DFT results

We ran r²SCAN molecular dynamics on the recoil ejection of CuCl from the surface of initially clean Cu(110) surface with Cl at a coverage of 1.4 × 10¹⁴ cm⁻² (kick along the outward normal to the group CuCl as a whole with ligands that it shared with its neighbours, which has 7 Cu-Cu and 1 Cl-Cu bonds to the surface and whose Cu lies 1.83 Å below the highest atom, 0.72 nm² cell at 0 K, one trajectory after a recoil of 4.452 eV) and found that its force pulling the CuCl back (at 20.61 fs) is 1.91 eV/Å, its force pulling the CuCl back (at 37.28 fs) is 1.98 eV/Å, its force pulling the CuCl back (at 63.94 fs) is 1.60 eV/Å, its force pulling the CuCl back (at 90.71 fs) is 1.31 eV/Å, its force pulling the CuCl back (at 130.9 fs) is 0.89 eV/Å and its force pulling the CuCl back (at 184.48 fs) is 0.55 eV/Å.